Computed values

crystal, system, theory, remark, result
gaseous GeF(hmds), name: (bis(trimethylsilyl)amido)fluorogermanium, ωB97M-V//ωB97X-D3(BJ), not checked against measurements, IP_vert 9.20 eV; adiabatic ionization potential 8.40 eV; electron affinity at the fixed neutral geometry 0.19 eV; adiabatic electron affinity (AEA) 0.65 eV; vertical photodetachment energy of the anion 1.18 eV
gaseous TeMe(NiPr2), name: (diisopropylamido)(methyl)tellurium, CCSD(T)//ωB97X-D3(BJ), not checked against measurements, "IP_vert 7.61 eV; EA (adiabatic, anion made up of loosely associated fragments) 0.37 eV; E(neutral) − E(anion) at the optimised anion geometry (weakly bound fragments) 2.02 eV"
gaseous NiH(dmamp), name: (1-dimethylamino-2-methyl-2-propoxo)hydridonickel, PBE0-D3(BJ)//ωB97X-D3(BJ), not checked against measurements, IP_vert 8.21 eV; adiabatic ionization potential 7.77 eV; electron affinity at the fixed neutral geometry 0.40 eV; adiabatic electron affinity (AEA) 0.77 eV; vertical photodetachment energy of the anion 0.99 eV
gaseous Hf(allyl)(NMe2)3, name: (allyl)tris(dimethylamido)hafnium, PBE0-D3(BJ)//ωB97X-D3(BJ), not checked against measurements, IP_vert 6.87 eV; adiabatic ionization potential 6.44 eV; adiabatic electron affinity (AEA) 0.13 eV; vertical photodetachment energy of the anion 0.90 eV
gaseous Fe(CO)3(py), name: tricarbonyl(pyridine)iron, B2GP-PLYP-D3(BJ)//ωB97X-D3(BJ), not checked against measurements; spin-contaminated, IP_vert 6.50 eV; electron affinity at the fixed neutral geometry 0.25 eV; adiabatic electron affinity (AEA) 0.63 eV; vertical photodetachment energy of the anion 0.66 eV
gaseous GaCl2(iPr-amd), "name: dichloro(N,N'-diisopropylacetamidinato)gallium", ωB97M-V//ωB97X-D3(BJ), not checked against measurements, IP_vert 8.33 eV; adiabatic ionization potential 7.99 eV; adiabatic electron affinity (AEA) 0.30 eV; vertical photodetachment energy of the anion 2.19 eV
gaseous SbCl2(OSiMe3), name: dichloro(trimethylsiloxo)antimony, ωB97M-V//ωB97X-D3(BJ), not checked against measurements, IP_vert 10.20 eV; adiabatic ionization potential 9.20 eV; adiabatic electron affinity (AEA) 1.60 eV; vertical photodetachment energy of the anion 3.31 eV
gaseous Y(vinyl)3, name: trivinylyttrium, r2SCAN-D4//ωB97X-D3(BJ), not checked against measurements, IP_vert 8.09 eV; adiabatic IP (cation undergoes rearrangement) 4.87 eV; adiabatic electron affinity (AEA) 0.39 eV; vertical photodetachment energy of the anion 0.83 eV
gaseous Ge(GeH3)Cl3, name: trichloro(germyl)germane, CCSD(T)//ωB97X-D3(BJ), -, IP_vert 10.68 eV
gaseous GaBr3(NCMe), name: (acetonitrile)tribromogallium, CCSD(T)//ωB97X-D3(BJ), not checked against measurements, "IP_vert 9.89 eV; adiabatic ionization potential 9.26 eV; EA (adiabatic, anion made up of loosely associated fragments) 1.62 eV; E(neutral) − E(anion) at the optimised anion geometry (weakly bound fragments) 3.59 eV"
gaseous Cr(CO)5(NH3), name: amminepentacarbonylchromium, PBE0-D3(BJ)//ωB97X-D3(BJ), not checked against measurements; the double hybrid and the other functionals disagree, IP_vert 7.55 eV; adiabatic ionization potential 7.27 eV